| Compound | Symmetry | Theory | Remark | Result |
|---|---|---|---|---|
| As2 C1 N1 Ti4 | #164 | r2SCAN | metallic, and in good metals electrons carry most of the heat | electronic thermal conductivity from the Wiedemann–Franz law at room temperature 19 W m⁻¹ K⁻¹; K/μ 1.84; P-wave velocity V_P 7.42 km/s; v_t 4.17 km/s; average sound velocity 4.64 km/s; Debye temperature (Θ_D) 586 K; minimum lattice thermal conductivity κ_min 1.6 W m⁻¹ K⁻¹ |
| Al1 F6 H6 K1 O2 | #205 | r²SCAN shifted to the HSE06 gap | - | absorption threshold for vertical transitions at α = 10 μm⁻¹ 10.21 eV; α at 589 nm (direct transitions only) 0.00 per μm; ideal PCE at 0.5 μm absorber thickness (direct transitions only) 0.0 % |
| RhPt6Au | P4/mmm | r2SCAN | - | bulk modulus 246 GPa |
| NiAu5 | Amm2 | r2SCAN | - | ΔH_f 0.09 eV/atom |